r²SCAN+rVV10 gives the band of the Hf-O stretch of OH bonded to Hf (mixed with the bend of OH bonded to Hf; the lower in wavenumber of 2 such; one mode per cell) at the reacting site before the step Hf-O-H* + SiMe3(NMe2) → Hf-O-SiMe3* + HNMe2 (earlier: HfCl4 binds at O-H and loses Cl as HCl, then H2O replaces the grafted group's Cl with OH, releasing HCl (three times)) on (101)-oriented alpha-cristobalite SiO2 with 4.9 Q3 Si-OH surface sites per nm² (cell area 1.6 nm²) (remark: such values missed their lab check in r2SCAN+rVV10; less sure, as it couples to atoms that were held) a harmonic wavenumber of 617 cm-1.